Calculated properties

We ran HSE06 on r2SCAN geometries on a Zn atom (bonded to 4 O; 3.73 Å from the defect) (the lower in coupling of 2 such) at interstitial H (charge -1; as H on metal; nearest metals Ga at 1.6 Å, In at 1.9 Å, Zn at 2.7 Å, Zn at 3.0 Å and Ga at 3.2 Å) in amorphous In-Ga-Zn-O (In:Ga:Zn = 2:1:3) (remark: such values missed their lab check; a learned potential made the glass; usually not the lowest form at this charge; the sign means little, as η is near 1) and found that its C_Q(⁶⁷Zn) is -26.8 MHz.

When a Zn atom (bonded to 4 O at 1.99 to 2.01 Å) in amorphous ternary oxide containing indium and zinc in a mole ratio of 1 to 1 (defect-free, quenched sample 7) is calculated with r2SCAN with semicore states (remark: such values missed their lab check; a learned potential made the glass), the C_Q(⁶⁷Zn) is 10.2 MHz.

We ran HSE06 on r2SCAN geometries on a Zn atom (neighbours O at 1.96, 2.03, 2.05 and 2.25 Å; H at 1.77 Å; nearest metal In at 2.95 Å; 1.77 Å from the defect) at an O vacancy holding one H (charge -1; as H on metal; the missing O was bonded to 2 In, 1 Ga and 1 Zn; nearest metals In at 1.8 Å, Zn at 1.9 Å, Ga at 2.3 Å, In at 2.6 Å and Zn at 3.0 Å) in InGaZnO4 with an amorphous structure (remark: such values missed their lab check; a learned potential made the glass; it may ionize in a larger cell; metals trap two of the electrons, and in HSE06 such forms are almost never as stable as charge +1) and found that its C_Q(⁶⁷Zn) is -12.0 MHz and its EFG tensor asymmetry is 0.56.

We ran HSE06 on r2SCAN geometries on a Zn atom (bonded to 5 O; to 4 O without the defect; 2.50 Å from the defect) at two interstitial H from a split H2 (charge 0; as one H on metal and a hydroxyl; the metals nearest to either H are In at 1.7 Å, Zn at 2.5 Å, Ga at 2.6 Å, In at 2.6 Å and Ga at 3.0 Å) in amorphous In-Ga-Zn oxide (In:Ga:Zn = 2:1:1) (remark: such values missed their lab check; a learned potential made the glass; the structure isn't a minimum in HSE06; the sign means little, as η is near 1) and found that its C_Q(⁶⁷Zn) is -13.5 MHz.

When a Zn atom (with a share of the trapped electrons; neighbours O at 1.93 and 2.05 Å; nearest metal Zn at 2.58 Å; 1.93 Å from the defect) at an O vacancy holding one H (charge -1; as H on metal; the missing O was bonded to 2 In and 2 Zn; nearest metals Zn at 1.9 Å, In at 1.9 Å, Zn at 2.1 Å, In at 2.4 Å and Zn at 2.7 Å) in amorphous ternary oxide containing indium and zinc in a mole ratio of 1 to 3 is calculated with LAK on r2SCAN geometries (remark: such values missed their lab check; a learned potential made the glass; it may ionize in a larger cell; metals trap two of the electrons, and in HSE06 such forms are almost never as stable as charge +1), the C_Q(⁶⁷Zn) is 39.1 MHz and the EFG tensor asymmetry is 0.64.

When a Zn atom (bonded to 4 O; 2.03 Å from the defect) at an O vacancy (charge +2; the missing O was bonded to 2 In and 2 Zn; nearest metals Zn at 2.0 Å, In at 2.4 Å, Zn at 2.6 Å, In at 2.9 Å and Zn at 3.3 Å) in amorphous In-Zn oxide (In:Zn = 1:5) is calculated with HSE06 on r2SCAN geometries (remark: such values missed their lab check; a learned potential made the glass), the C_Q(⁶⁷Zn) is 24.9 MHz.

When a Zn atom (bonded to 4 O; 3.58 Å from the defect) at interstitial H (charge -1; as a hydroxyl; nearest metals Zn at 2.5 Å, Zn at 2.5 Å, Zn at 2.8 Å, Zn at 2.9 Å and Ga at 3.0 Å) in amorphous ternary oxide containing gallium and zinc in a mole ratio of 1 to 5 is calculated with HSE06 on r2SCAN geometries (remark: such values missed their lab check; a learned potential made the glass; metals trap two of the electrons, and in HSE06 such forms are almost never as stable as charge +1; includes a lasting rearrangement of the glass; the sign means little, as η is near 1), the C_Q(⁶⁷Zn) is -15.0 MHz.

We ran LAK on r2SCAN geometries on a Zn atom (bonded to 5 O; to 4 O without the defect; 2.41 Å from the defect) at interstitial H (charge +1; as a hydroxyl; nearest metals Zn at 2.4 Å, Zn at 2.4 Å, Zn at 2.5 Å, In at 2.7 Å and Zn at 2.8 Å) in amorphous In-Ga-Zn-O (In:Ga:Zn = 1:1:2) (remark: such values missed their lab check; a learned potential made the glass; includes a lasting rearrangement of the glass) and found that its C_Q(⁶⁷Zn) is -9.1 MHz.

When a Zn atom (with a share of the trapped electrons; neighbours O at 1.90, 2.08 and 2.35 Å; nearest metal Ga at 2.42 Å; 2.07 Å from the defect) at an O vacancy holding one H (charge -1; as H on metal; the missing O was bonded to 1 In, 1 Ga and 2 Zn; nearest metals Ga at 2.0 Å, Zn at 2.1 Å, Zn at 2.1 Å, In at 2.5 Å and Ga at 3.3 Å) in amorphous In-Ga-Zn-O (In:Ga:Zn = 3:1:2) is calculated with HSE06 on r2SCAN geometries (remark: such values missed their lab check; a learned potential made the glass; it may ionize in a larger cell; metals trap two of the electrons, and in HSE06 such forms are almost never as stable as charge +1; the sign means little, as η is near 1), the C_Q(⁶⁷Zn) is 34.3 MHz and the EFG tensor asymmetry is 0.95.

When a Zn atom (bonded to 4 O; 3.30 Å from the defect) at an O vacancy holding two H (charge 0; as two H on metals; the missing O was bonded to 2 Ga and 1 Zn; nearest metals Ga at 1.7 Å, Ga at 2.0 Å, Zn at 2.4 Å, Zn at 3.0 Å and Zn at 3.3 Å) in amorphous ternary oxide containing gallium and zinc in a mole ratio of 1 to 1 is calculated with LAK on r2SCAN geometries (remark: such values missed their lab check; a learned potential made the glass), the C_Q(⁶⁷Zn) is -18.5 MHz.

We ran LAK on r2SCAN geometries on a Zn atom (bonded to 4 O at 1.92 to 2.04 Å) in amorphous ternary oxide containing indium and zinc in a mole ratio of 1 to 2 (defect-free, quenched sample 5) (remark: such values missed their lab check; a learned potential made the glass) and found that its C_Q(⁶⁷Zn) is 19.8 MHz.

When a Zn atom (bonded to 4 O; 2.89 Å from the defect) at interstitial H (charge -1; as H on metal; nearest metals Zn at 1.7 Å, Ga at 2.0 Å, In at 2.2 Å, In at 2.3 Å and Zn at 2.9 Å) in amorphous In-Ga-Zn-O (In:Ga:Zn = 2:3:1) is calculated with HSE06 on r2SCAN geometries (remark: such values missed their lab check; a learned potential made the glass; usually not the lowest form at this charge), the C_Q(⁶⁷Zn) is 22.5 MHz.

We ran HSE06 on r2SCAN geometries on a Zn atom (bonded to 4 O; 3.11 Å from the defect) at an O vacancy (charge +2; the missing O was bonded to 1 Ga and 3 Zn; nearest metals Ga at 1.8 Å, Zn at 2.2 Å, Zn at 2.3 Å, Zn at 2.3 Å and Zn at 3.1 Å) in amorphous Ga-Zn oxide (Ga:Zn = 1:2) (remark: such values missed their lab check; a learned potential made the glass) and found that its C_Q(⁶⁷Zn) is 17.7 MHz.

When a Zn atom (bonded to 5 O; to 4 O without the defect; 3.44 Å from the defect) at an O vacancy holding one H (charge +1; as H on metal; the missing O was bonded to 3 In; nearest metals In at 1.7 Å, In at 2.0 Å, In at 3.3 Å, Zn at 3.5 Å and In at 3.6 Å) in amorphous In-Zn oxide (In:Zn = 2:1) is calculated with LAK on r2SCAN geometries (remark: such values missed their lab check; a learned potential made the glass; includes a lasting rearrangement of the glass), the C_Q(⁶⁷Zn) is -16.9 MHz.

When a Zn atom (bonded to 4 O at 1.86 to 2.02 Å) in amorphous In-Ga-Zn-O (In:Ga:Zn = 2:1:2) (defect-free, quenched sample 7) is calculated with LAK on r2SCAN geometries (remark: such values missed their lab check; a learned potential made the glass), the C_Q(⁶⁷Zn) is 30.1 MHz.

We ran HSE06 on r2SCAN geometries on a Zn atom (bonded to 4 O; 3.89 Å from the defect) at an O vacancy holding one H (charge +1; as H on metal; the missing O was bonded to 2 Ga and 1 Zn; nearest metals Ga at 1.6 Å, Zn at 2.4 Å, Ga at 2.4 Å, Ga at 3.1 Å and Ga at 3.1 Å) in amorphous ternary oxide containing gallium and zinc in a mole ratio of 2 to 1 (remark: such values missed their lab check; a learned potential made the glass) and found that its C_Q(⁶⁷Zn) is 26.3 MHz.

We ran HSE06 on r2SCAN geometries on a Zn atom (bonded to 5 O; 2.13 Å from the defect) at an O vacancy (charge +2; the missing O was bonded to 3 In and 1 Zn; nearest metals Zn at 2.1 Å, In at 2.4 Å, In at 2.5 Å, In at 2.6 Å and In at 3.1 Å) in amorphous ternary oxide containing indium and zinc in a mole ratio of 5 to 1 (remark: such values missed their lab check; a learned potential made the glass) and found that its C_Q(⁶⁷Zn) is -39.0 MHz.

When a Zn atom (neighbours O at 1.96, 1.98 and 1.99 Å; H at 1.64 Å; nearest metal Zn at 2.97 Å; 1.64 Å from the defect) at interstitial H (charge -1; as H on metal; nearest metals Zn at 1.6 Å, Zn at 1.7 Å, Ga at 3.0 Å, Ga at 3.1 Å and Zn at 3.6 Å) in amorphous In-Ga-Zn oxide (In:Ga:Zn = 1:1:4) is calculated with DFT-r2SCAN (remark: such values missed their lab check; a learned potential made the glass; usually not the lowest form at this charge), the C_Q(⁶⁷Zn) is -5.6 MHz and the EFG tensor asymmetry is 0.69.

We ran HSE06 on r2SCAN geometries on a Zn atom (bonded to 4 O; 3.20 Å from the defect) at an O vacancy with one H 2.3 Å away (charge -1; as H on metal; the missing O was bonded to 1 Ga and 3 Zn; the metals nearest to the vacant site are Ga at 1.5 Å, Zn at 1.7 Å, Zn at 1.7 Å, Zn at 2.6 Å and In at 3.4 Å) in amorphous In-Ga-Zn-O (In:Ga:Zn = 1:3:6) (remark: such values missed their lab check; a learned potential made the glass; metals trap two of the electrons, and in HSE06 such forms are almost never as stable as charge +1) and found that its C_Q(⁶⁷Zn) is -18.0 MHz.

When a Zn atom (bonded to 4 O at 1.92 to 2.10 Å) in amorphous In-Ga-Zn-O (In:Ga:Zn = 5:1:6) (defect-free, quenched sample 5) is calculated with LAK on r2SCAN geometries (remark: such values missed their lab check; a learned potential made the glass), the C_Q(⁶⁷Zn) is -25.0 MHz.